First-principles data

YCd3 [Cmcm, orthorhombic], r2SCAN structure, axes c < a < b | DFT-r2SCAN | Fermi velocity averaged over the Fermi surface: 6.98 ×10⁵ m/s